Computed values

We ran r2SCAN on Y3RhPd (space group P-1) and found that its states at the Fermi level is 0.71 per eV per atom.
When Ag4O4Si (space group P42/n) is calculated with r2SCAN, the quadrupole coupling size (O) is 3.32 MHz and the highest NQR line (O) is 0.919 MHz.
When CSTe2Y4 (space group P2/m) is calculated with r2SCAN, the permittivity at 633 nm (ε1) is 6.4 and the permittivity at 633 nm (ε2) is 7.8.
When Ge6Mn6Y (space group Immm) is calculated with r2SCAN, the volume is 14.6 Å³/atom.
When red bronze KMo3O9 (space group C2/m) is calculated with r2SCAN+U, the distance to the next valence band of its spin is 1.96 eV.
When Mn2Se4Zn (space group Fd-3m) is calculated with r2SCAN, the electrons per atom (filled shells, Zn 3d) is 10, the band centre from the Fermi level (filled shells, Zn 3d) is -7.21 eV, the electrons per atom (filled shells, Mn 3d) is 5.3, the band centre from the Fermi level (filled shells, Mn 3d) is -3.52 eV, the electrons per atom (filled shells, Se 4p) is 4.9 and the band centre from the Fermi level (filled shells, Se 4p) is -3.15 eV.
We ran r2SCAN+rVV10 on Ca3MgTe8Y3 (space group R-3m) and found that its states at the Fermi level per eV per atom of its element (Ca 3d) is 0.25, its states at the Fermi level per eV per atom of its element (Y 4d) is 0.73, its states at the Fermi level per eV per atom of its element (Te 5s) is 0.001 and its states at the Fermi level per eV per atom of its element (Te 5p) is 0.029.
When Cs3F6Ho (space group C2/m) is calculated with r2SCAN, the distance to the next valence band is 0.00 eV.
When Fr2NaBi (space group P63/mmc) is calculated with r2SCAN+rVV10, the nearest neighbours (Na–Bi) is 3.39 Å and the nearest neighbours (Fr–Bi) is 4.00 Å.
When S3Zr2 (space group P21/m) is calculated with r2SCAN, the mean Bader charge (Zr) is 1.89 e and the mean Bader charge (S) is -1.26 e.
When the Mössbauer signal from 193Ir nuclei in Al3IrMg2 (space group P63/mmc) is calculated with r2SCAN, the isomer shift against Ir metal (Ir) is 0.27 mm/s.
When AlBa6Cu2 (space group Immm) is calculated with r2SCAN, the electrons per atom (filled shells, Ba 5p) is 6.0, the band centre from the Fermi level (filled shells, Ba 5p) is -14.41 eV, the electrons per atom (filled shells, Cu 3d) is 9.9, the band centre from the Fermi level (filled shells, Cu 3d) is -2.78 eV, the electrons per atom (filled shells, Al 3p) is 3.3 and the band centre from the Fermi level (filled shells, Al 3p) is -0.77 eV.